| formula | space group | case | method | result |
|---|---|---|---|---|
| CClF3 | Cmc21 | at 8 GPa | BLYP+D3(BJ) | lowest q = 0 optical phonon frequency ν$_{opt}$ (minus sign if imaginary) 58.98 cm⁻¹ |
| K2MgBrClI2 | Immm | - | DFT (LDA) | formation energy per atom -1.84 eV atom⁻¹ |